## Cr6AlP (Pm-3)
RPA@r²SCAN results
E_form: -0.21 eV atom⁻¹

## Ti5Cu3Co2 (P3m1)
PET-OMat-S (machine-learned potential) results
E_form: 0.10 eV atom⁻¹

## orthorhombic RuW₃Ta₄ (No. 47)
MS-B86bl results
density of states within about 0.4 eV of the Fermi energy: 0.495 states/eV per atom

## monoclinic Ga₃In₂P₄As (No. 8)
DFT-HSE06 results
E_form: -0.41 eV atom⁻¹